DFT results

| Crystal | Symmetry | Functional | Calculated band gap [eV] | lab value |
|---|---|---|---|---|
| Fe7Ni3 | C2/m | PBEsol+DMFT | 0.0 | - |
| Ti12Al2SnPb | P3m1 | r2SCAN+rVV10 | 0.0 | - |
| MoB | I41/amd | PBEsol | 0.0 | band gap = 0 eV (α, metallic, no gap) |
| MoW3O12 | Cm | HSE06 | 2.5 | - |